According to r2SCAN, Ti on Si's site in 4H-SiC (P63mc) (4H polytype, quasi-cubic (k) Si site, neutral) has an on-site force constant of Ti (softest direction) of 21.0 eV/Å², an on-site force constant of Ti (intermediate direction) of 25.8 eV/Å² and an on-site force constant of Ti (stiffest direction) of 25.8 eV/Å².